formula  system  theory  remark  log10(k∞/cm³ molecule⁻¹ s⁻¹) at 100 °C  log10(k∞/cm³ molecule⁻¹ s⁻¹) at 200 °C  log10(k∞/cm³ molecule⁻¹ s⁻¹) at 300 °C  log10(k∞/cm³ molecule⁻¹ s⁻¹) at 400 °C
the gas-phase reaction MoH2Cp2 + HOSiH2OSiH2OH → MoH(OSiH2OSiH2OH)Cp2 + H2  path: direct proton transfer from the second OH; second reactant: a molecular model of a pair of neighbouring silanols; surface modeled: silica  transition-state theory with Eckart tunneling on r2SCAN-D4//ωB97X-D3(BJ)  not checked against measurements  -36.4  -32.2  -29.4  -27.4